Computed values

Crystal & System & Method & Remark & Result \\
\hline
reaction Pt(CH2CHCH2)2* → Pt(CH2CHCH2)(CH2CHCH)* + H* on Si-terminated PtSi(011) (axes b < a < c) precovered with 2.5 H per nm² & supercell area of 1.58 nm² & harmonic transition-state theory on r²SCAN+rVV10//rev-vdW-DF2 & the same calculation in rev-vdW-DF2 missed its lab check on clean surfaces' barriers; the barrier may be too low, as DFT didn't follow the whole path; may be too fast, as any rise to the separated fragments isn't counted & log10 of the forward rate constant in s⁻¹ (200 °C) 4.3; log10 of the forward rate constant in s⁻¹ (300 °C) 5.8; log10 of the forward rate constant in s⁻¹ (400 °C) 6.9; log10 of the reaction probability per collision from the gas (300 °C, if the layer doesn't block it) 0.0 \\
reaction HI* → H* + I* on Rh(111) precovered with 1.3 hfac per nm² & 1.57 nm² cell, hfac: hexafluoroacetylacetonate & harmonic transition-state theory on optB88-vdW//rev-vdW-DF2 & the same calculation in rev-vdW-DF2 missed its lab check on clean surfaces' barriers; the saddle is mainly another motion than the bond's breaking & log10 of the forward rate constant in s⁻¹ (200 °C) 12.0; log10 of the forward rate constant in s⁻¹ (300 °C) 12.2; log10 of the forward rate constant in s⁻¹ (400 °C) 12.3; log10 of the backward rate constant in s⁻¹ (300 °C, per site at unit coverages) -2.4 \\
HCOOH* → CHOH* + O* step on ruthenium(10-15) carrying 1.2 preadsorbed 1,3-cyclohexadiene (chd) molecules per nm² & 1.69 nm² cell, chd: 1,3-cyclohexadiene & harmonic transition-state theory on r²SCAN+rVV10//rev-vdW-DF2 & the same calculation in rev-vdW-DF2 missed its lab check on clean surfaces' barriers & log10 of the forward rate constant in s⁻¹ (200 °C) 5.2; log10 of the forward rate constant in s⁻¹ (300 °C) 6.5; log10 of the forward rate constant in s⁻¹ (400 °C) 7.5; log10 of the backward rate constant in s⁻¹ (300 °C, per site at unit coverages) -1.7 \\
the reaction H2O2* → OOH* + H* on Ir(111) precovered with 7.8 CO per nm² & 1.03 nm² cell & harmonic transition-state theory on optB88-vdW//rev-vdW-DF2 & the same calculation in rev-vdW-DF2 missed its lab check on clean surfaces' barriers; the layer rearranges into a higher form than its reference, and a lower one may exist & log10 of the forward rate constant in s⁻¹ (200 °C) 8.4; log10 of the forward rate constant in s⁻¹ (300 °C) 9.3; log10 of the forward rate constant in s⁻¹ (400 °C) 9.9 \\
surface step ZrF4* + AlI2* → AlFI2* + ZrF3* at the Al-terminated (110) facet of D0_23-type ZrAl3 & - & harmonic transition-state theory on RPBE//rev-vdW-DF2 & - & log10 of the forward rate constant in s⁻¹ (200 °C, per site at unit coverages) 6.8; log10 of the forward rate constant in s⁻¹ (300 °C, per site at unit coverages) 8.0; log10 of the forward rate constant in s⁻¹ (400 °C, per site at unit coverages) 8.8; log10 of the backward rate constant in s⁻¹ (300 °C, per site at unit coverages) 10.8 \\
Pt(acac)2(ad) + O(ad) → Pt(CH3C(O)CHC(CH2)O)(acac)(ad) + OH(ad) on the (111) face of platinum & acac: acetylacetonate & harmonic transition-state theory on rev-vdW-DF2 & this method missed its lab check on barriers; the barrier may be too low, as DFT didn't follow the whole path & log10 of the forward rate constant in s⁻¹ (200 °C, per site at unit coverages) 4.3; log10 of the forward rate constant in s⁻¹ (300 °C, per site at unit coverages) 5.7; log10 of the forward rate constant in s⁻¹ (400 °C, per site at unit coverages) 6.7; log10 of the backward rate constant in s⁻¹ (300 °C, per site at unit coverages) 3.9 \\
reaction RuCp2* → Ru(cyclo[CCHCHCHCH])(Cp)* + H* on Al-terminated RuAl(100) precovered with 3.1 CH3CH(CH2)CH3 per nm² & supercell area of 1.61 nm² & harmonic transition-state theory on rev-vdW-DF2 & this method missed its lab check on clean surfaces' barriers; the saddle has no imaginary mode on a rigid slab; may be too fast, as any rise to the separated fragments isn't counted & log10 of the forward rate constant in s⁻¹ (200 °C) -0.3; log10 of the forward rate constant in s⁻¹ (300 °C) 1.9; log10 of the forward rate constant in s⁻¹ (400 °C) 3.4; log10 of the reaction probability per collision from the gas (300 °C, if the layer doesn't block it) -9.8 \\
elementary step Si3H8* → SiH3SiHSiH3* + H* on NiSi(111) (Ni/Si termination, CH2CHCH2 precoverage 1.7 nm⁻²) & supercell area of 1.16 nm² & harmonic transition-state theory on RPBE//rev-vdW-DF2 & getting through the layer probably has a higher barrier; the reactant is unbound in this method, so this means little & log10 of the forward rate constant in s⁻¹ (200 °C) 8.9; log10 of the forward rate constant in s⁻¹ (300 °C) 9.4; log10 of the forward rate constant in s⁻¹ (400 °C) 9.7 \\
dissociation of adsorbed Si3H8 into adsorbed SiH3SiH2SiH2 and H on the Cl-covered, Si-terminated TaSi2(10-12) surface (9.2 Cl nm⁻²) & supercell area of 1.53 nm² & harmonic transition-state theory on optB88-vdW//rev-vdW-DF2 & the same calculation in rev-vdW-DF2 missed its lab check on clean surfaces' barriers; the surface itself rearranges; an adsorbed state may be short-lived; it may split as it lands; the layer has a lower arrangement that the search missed; the layer rearranges into a higher form than its reference, and a lower one may exist; may include a further rebuilding of the surface; the layer is metastable; getting through the layer probably has a higher barrier & log10 of the forward rate constant in s⁻¹ (200 °C) -0.8; log10 of the forward rate constant in s⁻¹ (300 °C) 1.2; log10 of the forward rate constant in s⁻¹ (400 °C) 2.6 \\
reaction Cu(Cp)* → Cu(cyclo[CCHCHCHCH])* + H* on Al/Cu-terminated η2-CuAl(001) (axes b < c < a) & - & harmonic transition-state theory on rev-vdW-DF2 & this method missed its lab check on barriers & log10 of the forward rate constant in s⁻¹ (200 °C) -0.2; log10 of the forward rate constant in s⁻¹ (300 °C) 1.9; log10 of the forward rate constant in s⁻¹ (400 °C) 3.5; log10 of the backward rate constant in s⁻¹ (300 °C, per site at unit coverages) 3.2 \\
the reaction Co(CO)4* → Co(CO)3* + CO* on Si-terminated CoSi2(111) precovered with 5.4 CH3 per nm² & 1.12 nm² cell & harmonic transition-state theory on optB88-vdW//rev-vdW-DF2 & the same calculation in rev-vdW-DF2 missed its lab check on clean surfaces' barriers; the surface itself rearranges; only an estimate, as no saddle converged; may be too fast, as any rise to the separated fragments isn't counted & log10 of the forward rate constant in s⁻¹ (200 °C) 9.0; log10 of the forward rate constant in s⁻¹ (300 °C) 9.7; log10 of the forward rate constant in s⁻¹ (400 °C) 10.2 \\
elementary step AlCl3* → AlCl2* + Cl* on NiAl(110) (Al/Ni termination, CH2CHCH2 precoverage 3.2 nm⁻²) & supercell area of 0.94 nm² & harmonic transition-state theory on r²SCAN+rVV10//rev-vdW-DF2 & the same calculation in rev-vdW-DF2 missed its lab check on clean surfaces' barriers; the surface itself rearranges; may be too fast, as any rise to the separated fragments isn't counted & log10 of the forward rate constant in s⁻¹ (200 °C) 5.8; log10 of the forward rate constant in s⁻¹ (300 °C) 7.0; log10 of the forward rate constant in s⁻¹ (400 °C) 7.8 \\
elementary step Cu(acac)2* → Cu(acac)* + acac* on Al-terminated θ-CuAl2(001) with 3.8 CH3 nm⁻² preadsorbed & 1.83 nm² cell, acac: acetylacetonate & harmonic transition-state theory on optB88-vdW//rev-vdW-DF2 & the same calculation in rev-vdW-DF2 missed its lab check on clean surfaces' barriers; the surface itself rearranges; an adsorbed state may be short-lived; it may split as it lands; the search may have missed a lower arrangement of the layer; may be too fast, as any rise to the separated fragments isn't counted & log10 of the forward rate constant in s⁻¹ (200 °C) 9.0; log10 of the forward rate constant in s⁻¹ (300 °C) 9.7 \\
rearrangement of Hf(NH3)Br3* into Hf(HBr)(NH2)Br2* on the Hf/N termination of HfN(100) & - & harmonic transition-state theory on optB88-vdW//rev-vdW-DF2 & the same calculation in rev-vdW-DF2 missed its lab check on barriers & log10 of the forward rate constant in s⁻¹ (200 °C) -3.4; log10 of the forward rate constant in s⁻¹ (300 °C) -0.5; log10 of the forward rate constant in s⁻¹ (400 °C) 1.5 \\
reaction Al(CH3CH(CH2)CH3)(dmap)* → Al(CH3CH(CH2)CH3)* + dmap* on Al-terminated Ni2Al3(10-11) & dmap: 1-dimethylamino-2-propoxide & harmonic transition-state theory on r²SCAN+rVV10//rev-vdW-DF2 & the same calculation in rev-vdW-DF2 missed its lab check on barriers; DFT didn't follow the whole path & log10 of the forward rate constant in s⁻¹ (200 °C) 3.6; log10 of the forward rate constant in s⁻¹ (300 °C) 5.2; log10 of the forward rate constant in s⁻¹ (400 °C) 6.3; log10 of the backward rate constant in s⁻¹ (300 °C, per site at unit coverages) 3.3 \\
surface step MoF5* + H* → MoF4* + HF* on Si-terminated tetragonal MoSi2(112) with 7.3 H per nm² already adsorbed & supercell area of 1.24 nm² & harmonic transition-state theory on r²SCAN+rVV10//rev-vdW-DF2 & the same calculation in rev-vdW-DF2 missed its lab check on clean surfaces' barriers; the surface itself rearranges; the layer rearranges into a higher form than its reference, and a lower one may exist; the path may rise further; only an estimate, as no saddle converged; may be too fast, as any rise to the separated fragments isn't counted; further bonds break past the saddle & log10 of the forward rate constant in s⁻¹ (200 °C, per site at unit coverages) -9.7; log10 of the forward rate constant in s⁻¹ (300 °C, per site at unit coverages) -5.7; log10 of the forward rate constant in s⁻¹ (400 °C, per site at unit coverages) -2.8 \\
the reaction CH3O* → CH3* + O* on Si-terminated Mo5Si3(110) & - & harmonic transition-state theory on r²SCAN+rVV10//rev-vdW-DF2 & the same calculation in rev-vdW-DF2 missed its lab check on barriers & log10 of the forward rate constant in s⁻¹ (200 °C) 2.2; log10 of the forward rate constant in s⁻¹ (300 °C) 4.4; log10 of the forward rate constant in s⁻¹ (400 °C) 5.9; log10 of the backward rate constant in s⁻¹ (300 °C, per site at unit coverages) -5.4 \\
reaction CO2* → CO* + O* on Ni-terminated δ-Ni2Si(100) (axes b < a < c) precovered with 5.7 CO per nm² & supercell area of 1.05 nm² & harmonic transition-state theory on r²SCAN+rVV10//rev-vdW-DF2 & the same calculation in rev-vdW-DF2 missed its lab check on clean surfaces' barriers; the layer rearranges into a higher form than its reference, and a lower one may exist & log10 of the forward rate constant in s⁻¹ (200 °C) 5.1; log10 of the forward rate constant in s⁻¹ (300 °C) 6.1; log10 of the forward rate constant in s⁻¹ (400 °C) 6.9; log10 of the backward rate constant in s⁻¹ (300 °C, per site at unit coverages) -0.3; log10 of the reaction probability per collision from the gas (300 °C, if the layer doesn't block it) -5.2 \\
reaction Si3H8* → SiH3SiH2SiH2* + H* on Ru/Si-terminated CsCl-type RuSi(110) precovered with 12.3 F per nm² & supercell area of 0.97 nm² & harmonic transition-state theory on r²SCAN+rVV10//rev-vdW-DF2 & the same calculation in rev-vdW-DF2 missed its lab check on clean surfaces' barriers; the surface itself rearranges; the layer rearranges into a lower form than its reference; an adsorbed state may be short-lived; it may split as it lands; the layer has a lower arrangement that the search missed; counts from the reactant's rearranged layer; may include a further rebuilding of the surface & log10 of the forward rate constant in s⁻¹ (200 °C) 8.5; log10 of the forward rate constant in s⁻¹ (300 °C) 9.3; log10 of the forward rate constant in s⁻¹ (400 °C) 9.8 \\
Langmuir–Hinshelwood reaction between Si3H8* and Br* giving SiH3SiH2SiH2* and HBr* on Si-terminated HfSi(210) (axis convention b < c < a) & - & harmonic transition-state theory on RPBE//rev-vdW-DF2 & an adsorbate has partly split; close to its periodic image, so may depend on the cell's size; a much lower path may exist; the path's real top is probably higher; only an estimate, as no saddle converged & log10 of the forward rate constant in s⁻¹ (200 °C, per site at unit coverages) -13.6; log10 of the forward rate constant in s⁻¹ (300 °C, per site at unit coverages) -8.6; log10 of the forward rate constant in s⁻¹ (400 °C, per site at unit coverages) -5.1; log10 of the backward rate constant in s⁻¹ (300 °C, per site at unit coverages) 1.1 \\
elementary step SiH2I2* → SiHI2* + H* on the Co/Si-terminated CoSi(100) surface precovered by 3.2 Me-amd nm⁻² & 1.56 nm² cell, Me-amd: N,N'-dimethylacetamidinate & harmonic transition-state theory on RPBE//rev-vdW-DF2 & it may split as it lands; the layer has a lower arrangement that the search missed; the barrier may be too low, as DFT didn't follow the whole path; the reactant is unbound in this method, so this means little & log10 of the forward rate constant in s⁻¹ (200 °C) -9.9; log10 of the forward rate constant in s⁻¹ (300 °C) -6.0; log10 of the forward rate constant in s⁻¹ (400 °C) -3.3 \\
reaction Mo(CH2CHCH2)Cp(CO)2* + H* → MoCp(CO)2* + CH3CHCH2* on Mo(321) & - & harmonic transition-state theory on RPBE//rev-vdW-DF2 & an adsorbate's ring lies on the surface, and has nearly left its metal; the saddle is only one stage's, and another may be higher; the barrier may be far too high, as the path may not begin at the reactant's lowest pose; DFT didn't follow the whole path & log10 of the forward rate constant in s⁻¹ (200 °C, per site at unit coverages) 3.2; log10 of the forward rate constant in s⁻¹ (300 °C, per site at unit coverages) 5.2; log10 of the forward rate constant in s⁻¹ (400 °C, per site at unit coverages) 6.6 \\
the reaction SiH4* → SiH3* + H* on Si-terminated Mo3Si(110) precovered with 7.4 Br per nm² & 1.35 nm² cell & harmonic transition-state theory on optB88-vdW//rev-vdW-DF2 & the same calculation in rev-vdW-DF2 missed its lab check on clean surfaces' barriers & log10 of the forward rate constant in s⁻¹ (200 °C) 1.9; log10 of the forward rate constant in s⁻¹ (300 °C) 3.4; log10 of the forward rate constant in s⁻¹ (400 °C) 4.5; log10 of the reaction probability per collision from the gas (300 °C, if the layer doesn't block it) -8.2 \\
surface reaction CH3N(C)CH2CNCH_ads → CH3N(C)CH2CNC_ads + H_ads on single-crystal Co(0001) & - & harmonic transition-state theory on optB88-vdW//rev-vdW-DF2 & the same calculation in rev-vdW-DF2 missed its lab check on barriers & log10 of the forward rate constant in s⁻¹ (200 °C) 11.2; log10 of the forward rate constant in s⁻¹ (300 °C) 11.6; log10 of the forward rate constant in s⁻¹ (400 °C) 11.8; log10 of the backward rate constant in s⁻¹ (300 °C, per site at unit coverages) 8.7 \\
reaction Rh(CH2CHCH2)(CO)2* → Rh(CO)2* + CH2CHCH2* on Si-terminated MnP-type RhSi(011) (axes b < a < c) precovered with 7.6 Cl per nm² & supercell area of 1.58 nm² & harmonic transition-state theory on RPBE//rev-vdW-DF2 & the layer rearranges into a higher form than its reference, and a lower one may exist; the barrier may be too high, as the path starts above the reactants' lowest state; may be too fast, as any rise to the separated fragments isn't counted; the reactant is unbound in this method, so this means little & log10 of the forward rate constant in s⁻¹ (200 °C) 10.1; log10 of the forward rate constant in s⁻¹ (300 °C) 10.8; log10 of the forward rate constant in s⁻¹ (400 °C) 11.3 \\